DFT results

InEt3 adsorbed on bare Cu(111), coverage 0.67 per nm², intact by r2SCAN+rVV10 (remark: at best metastable, as a reacted form is lower in r2SCAN+rVV10) => surface preparation energy (distortion to the adsorption geometry) 0.01 eV, energy cost of distorting the adsorbate from its free geometry to its adsorbed geometry 0.46 eV, E$_{int}$ between the deformed adsorbate and surface -2.00 eV, nonlocal dispersion component of E$_{ads}$ -0.73 eV
isolated P⁰–Ta⁰ atom pair, lowest electronic state found, positive if the Ta end is positive by scalar-relativistic r2SCAN => net electric dipole at a pair distance of 1.2 Å -0.37 D, net electric dipole at a pair distance of 1.3 Å -0.72 D, net electric dipole at a pair distance of 1.4 Å 0.26 D, net electric dipole at a pair distance of 1.5 Å 0.78 D, net electric dipole at a pair distance of 1.6 Å 1.66 D, net electric dipole at a pair distance of 1.8 Å 2.91 D
Rh(CH$_2$CHCH$_2$)$_3$ + AlI$_3$ → Rh(CH$_2$CHCH$_2$)$_2$I + Al(CH$_2$CHCH$_2$)I$_2$ (gas-phase ligand exchange) by r2SCAN-D4//ωB97X-D3(BJ) (remark: not checked against measurements) => ΔH$_{TS}$ (298 K, singlet, step 1 of 2, vs. separated reactants) -31.6 kJ mol⁻¹
CH$_3$C(CH$_2$)NCCH$_2$* → CH$_3$C(CH$_2$)N* + CH$_2$C* on Si-terminated NiSi$_2$(111) by harmonic transition-state theory on optB88-vdW//rev-vdW-DF2 (remark: the same calculation in rev-vdW-DF2 missed its lab check on barriers) => log10 of the rate constant of the forward reaction in s⁻¹ at 200 °C 1.7, log10 of the rate constant of the forward reaction in s⁻¹ at 300 °C 3.6, log10 of the rate constant of the forward reaction in s⁻¹ at 400 °C 5.0, log₁₀(k_−1/s⁻¹), reverse step, per site with θ = 1 for each reacting adsorbate, T = 300 °C 5.2, log10 of the reaction probability per gas-surface collision at 300 °C 0.0
SiFI* → SiI* + F* on the Si-terminated CoSi$_2$(111) surface by harmonic transition-state theory on RPBE//rev-vdW-DF2 => log10 of the rate constant of the forward reaction in s⁻¹ at 200 °C 3.8, log10 of the rate constant of the forward reaction in s⁻¹ at 300 °C 5.4, log10 of the rate constant of the forward reaction in s⁻¹ at 400 °C 6.5, log₁₀(k_−1/s⁻¹), reverse step, per site with θ = 1 for each reacting adsorbate, T = 300 °C 4.9
an O vacancy with added S near the interface of amorphous SiO2 on amorphous InGaZnO4 (model 2), 1.3 Å into the amorphous InGaZnO4 from interface 2 by r²SCAN (remark: one site in one model; a lower structure may be missing; not checked against measurements) => binding energy with respect to atomic S (positive = exothermic binding) at E$_F$ = E$_C$ of amorphous InGaZnO$_4$ 3.64 eV
Mo(110) clean surface, reaction HfCl4 → HfCl3* + Cl* (dissociative adsorption), 1.12 nm² cell by RPBE//r2SCAN+rVV10 (remark: not checked against measurements) => adsorption energy of the reactant before it reacts (negative values mean binding) -0.99 eV, reaction energy with the separated reactants as the zero of energy, to the product -0.92 eV, reaction energy relative to the separated reactants, product at the best site found -1.31 eV
the reaction Ru(C2H5)Cp(CO)2* → Ru(C2H4)Cp(CO)2* + H* on Ru(0001) precovered with 3.1 C2H5 per nm², 1.59 nm² cell by RPBE//rev-vdW-DF2 (remark: the barrier may be too high, as the path starts above the reactants' lowest state) => apparent activation barrier, referenced to the gas-phase reactant 1.58 eV, TS energy shift, covered minus clean surface, gas-referenced 0.94 eV
single Ag atom on freestanding 1H-WSe$_2$ monolayer with two adjacent Se column vacancies (four Se atoms missing), where it lands by r2SCAN+rVV10 => Bader partial charge of silver 0.08 e, Hirshfeld spin moment of Ag 0.03 μB, total magnetisation 1 μB, minimum Ag–W distance 2.77 Å
isolated S⁰–Co⁰ atom pair, lowest electronic state found, head-on collision, by centre-of-mass energy by scalar-relativistic CCSD(T) (remark: not checked against measurements) => classical turning point at 1 eV 1.535 Å, classical turning point at 3 eV 1.470 Å, classical turning point at 10 eV 1.326 Å, classical turning point at 30 eV 1.121 Å, classical turning point at 100 eV 0.879 Å, classical turning point at 300 eV 0.685 Å
hydroxylated m-ZrO$_2$($\bar{1}$11), bridging OH coverage 4.5 nm⁻², tetrakis(dimethylamido)hafnium adsorbed on a full inhibitor layer of butanethiol (bound by BuSH + OH* → C4H9S* + H2O; 3.0 per nm²), 1.33 nm² cell by rev-vdW-DF2//r2SCAN+rVV10 (remark: not checked against measurements) => ΔE$_{ads}$ for the molecularly adsorbed state (negative = stable) -0.88 eV
pristine TiN(100), reaction Mo(C6H6)2 → C12H11Mo* + H* (by C-H scission, on the surface's metal atoms) at a full inhibitor layer of acetic acid (bound by AcOH → C2H3O2* + ½ H2; 5.6 per nm²), 1.78 nm² cell, gas at 10 Pa by transition-state theory on optB88-vdW//r2SCAN+rVV10 (remark: not checked against measurements; a structure isn't fully relaxed; from a constrained structure, not a true saddle; the final products' energy is unknown; with estimated vibrations) => log10(net TOF / s⁻¹) at 150 °C, without competing reactions -45.5, log10(net TOF / s⁻¹) at 250 °C, without competing reactions -36.8, log10(net TOF / s⁻¹) at 350 °C, without competing reactions -30.8
the gas-phase dissociative electron attachment e⁻ + Mo(cod)(CO) → Mo(CO)⁻ + cod, cod: 1,5-cyclooctadiene by PBE0-D3(BJ)//ωB97X-D3(BJ) (remark: not checked against measurements; a ground state's spin is unsure) => thermochemical reaction threshold ΔE(0 K) 2.05 eV
clean Co(0001) surface, C atom (in C7H10Pt; bonded to H and 2 C; one of 2 alike) of reacted Pt(MeCp)Me3 (split into C7H10Pt (on Co) and 2 × CH3 (on Co)), coverage 1.19 per nm² by r2SCAN+rVV10 (remark: other products may be lower) => bond length d(C-H) 1.08 Å, minimum bond distance r$_{min}$(C–C) 1.37 Å, maximum bond distance r$_{max}$(C–C) 1.45 Å, height z (z = 0 at the top heavy atom of the adsorbate-free surface) 3.7 Å
Al3Ni in Pnma, interstitial C by r²SCAN (remark: not checked against measurements) => relative formation energy of C (most stable site = 0) under extreme Al-rich conditions, at which a native defect forms at no energy cost 0.51 eV, relative formation energy of C (most stable site = 0) under extreme Ni-rich conditions, at which a native defect forms at no energy cost 0.00 eV, defect formation energy relative to the lowest-energy C site, with chemical potentials halfway between their extremes 0.00 eV
reactant complex of the gas-phase protolysis Ru(C2H5)Cp(CO)2 + HCOOH → Ru(C2H5)(HCOO)(CO)2 + CpH, singlet by PBE0-D3(BJ)//ωB97X-D3(BJ) (remark: not checked against measurements) => enthalpy relative to the separated reactants at 298 K -24.3 kJ mol⁻¹
bixbyite In$_2$O$_3$ in Ia$\bar{3}$, $\mathrm{B_{In}}$, C2-symmetric In site, neutral, B relaxed off the site, like an interstitial beside a vacancy, 1e20 defects/cm³, 300 K, relaxation-time approximation by PBEsol (partly with r2SCAN force constants) + T-matrix and Boltzmann transport (remark: the same calculation in r2SCAN missed its lab check) => vibrational frequency below which modes carry 50% of the phonon heat flux 1.1 THz, phonon MFP at 50% thermal conductivity accumulation 160 nm
the gas-phase reaction MoCl5 + SiH(OSiH3)3 → Mo(Si(OSiH3)3)Cl4 + HCl, second reactant: a molecular model of a hydride; surface modeled: silica by ωB97M-V//ωB97X-D3(BJ) (remark: another of the model's groups binds in the highest saddle, which may lie too low) => Eckart κ(T) for the highest transition state at T = 100 °C 1.1, Eckart κ(T) for the highest transition state at T = 200 °C 1.1, Eckart κ(T) for the highest transition state at T = 300 °C 1, Eckart κ(T) for the highest transition state at T = 400 °C 1
the aqueous cleavage of the Ge-Cl bond of Ge(OH)3-Cl by H2O2 (keeping its O-O bond), 3 further explicit waters, etchant at 1 mol/L, associative path by LC-ωPBE-D3(BJ)/SMD//B3LYP-D4 (remark: this method missed its lab check) => relative Gibbs energy of the pre-reactive complex (25 °C, separated reactants as zero) 19.1 kJ mol⁻¹, ΔG at 25 °C from the separated reactants to the first transition state (Ge–O bond formation with hydrogen transfer) 46.1 kJ mol⁻¹, G(adduct intermediate) − G(separated reactants) at 25 °C 40.3 kJ mol⁻¹, Gibbs energy at 25 °C of the second transition state, where the germanium–chlorine bond breaks, referenced to infinitely separated reactants 56.4 kJ mol⁻¹, product-complex free energy at 25 °C, referenced to the free reactants 38.9 kJ mol⁻¹
amorphous In-Ga oxide (In:Ga = 1:2), O atom (bonded to 1 In and 2 Ga; 2.93 Å from the defect) at interstitial H (charge -1; as H on metal; nearest metals In at 1.8 Å, Ga at 1.9 Å, Ga at 3.2 Å, In at 3.3 Å and Ga at 3.7 Å) by r²SCAN (remark: such values missed their lab check; a learned potential made the glass; usually not the lowest form at this charge) => NQCC C_Q for ¹⁷O 4.51 MHz, electric field gradient asymmetry parameter 0.59
an isolated pair of neutral Na and Ga atoms, lowest electronic state found, classical scattering by the repulsive part of the potential, by centre-of-mass energy by scalar-relativistic ωB97M-V (remark: not checked against measurements) => σ$_{MT}$(E = 100 eV) 2.82 Å², σ$_{MT}$(E = 300 eV) 1.68 Å², σ$_{MT}$(E = 1000 eV) 0.796 Å², σ$_{MT}$(E = 3000 eV) 0.363 Å²
amorphous Si3N4 with 4.3 NH2 and 4.3 NH per nm², reaction N-H* + RuCpEt(CO)2 → N-RuEt(CO)2* + CpH (RuCpEt(CO)2 = dicarbonyl(cyclopentadienyl)(ethyl)ruthenium) at a full inhibitor layer of acetylacetone (enol) (bound by Hacac + NH2* → C5H7O2* + NH3; 3.4 per nm²), 1.16 nm² cell, gas at 10 Pa by transition-state theory on optB88-vdW//r2SCAN+rVV10 (remark: not checked against measurements; from a constrained structure, not a true saddle; its edge-sharing tetrahedra may be unusually reactive; one patch of a glass that a learned potential made; the slab has a lower form; with estimated vibrations) => log10[k(250 °C)/s⁻¹] for the adsorbed precursor state reacting -40.5
a free-standing (010) film of 6 cation layers cut from monoclinic (P21/c) HfO2, with 2 HF taken up on each face per 26 Å² cell by r2SCAN on r2SCAN+rVV10 geometries (remark: not checked against measurements) => surface energy per unit area (mean of both faces, relative to the crystal and free HF at 0 K) -0.97 J/m2, total energy referenced to the bulk monoclinic (P21/c) crystal and isolated HF molecules at T = 0 K -265.3 meV per cation, adsorption energy per HF relative to the bare film (negative if favorable) -2.081 eV
otherwise H-covered Si(110), band of the torsion of SiH bonded to Si (mixed with the bend of H bonded to two Si; one mode per cell) at the reacting site after the step SiH2Cl* → SiH* + HCl(g) (at two bonded surface atoms (Si-SiH2Cl and Si-H)), 1.3 nm² cell by rev-vdW-DF2 (remark: not checked against measurements; the product may have lower forms) => out-of-plane IR intensity per cell 1.6 km/mol